Calculated properties

formula; symmetry; method; remark; ΔH_mix relative to InTe (I4/mcm) and InS (I4/mcm) [meV/atom]
ordered InTe0.75S0.25; Fmm2, #42; HSE06; doubtful: the cell and its end members may not have kept one structure; 16.00